Simulation summary

Ga6Cu6Y (C2/m), Zn_{Ga} center (site 3 of 3), sublattice concentration 1/12 | PET-OMat-S (machine-learned potential) | substitution energy: 0.13 eV
RhSc6As2 (P31m), Ti_{Sc} center (12-fold site), sublattice concentration 1/18 | PBEsol | substitution energy: 0.20 eV
Ta2CuO6 (Imm2), Ti_{Ta} center, sublattice concentration 1/8 | r2SCAN+rVV10 (remark: doubtful: it includes the strain energy of another functional's geometry) | substitution energy: 1.70 eV
Ni3Mg (C2/m), Cd_{Mg} center (20-fold site), sublattice concentration 1/9 | r2SCAN | substitution energy: 0.75 eV
KNaS (Pnma), Se substituting for S, 1 in 8 | SOGGA | substitution energy: 0.05 eV
La3BiO (R-3m), W substituting for Bi, 1 in 7 | r2SCAN+rVV10 | substitution energy: 3.88 eV
Rh4YSi2 (P4_2/mnm), Sb_{Si} center, sublattice concentration 1/8 | HSE06 | substitution energy: 1.20 eV
hexagonal SnTi3, Cu_{Sn} center, sublattice concentration 1/6 | MS-B86bl (remark: doubtful: it includes the strain energy of another functional's geometry) | substitution energy: 1.57 eV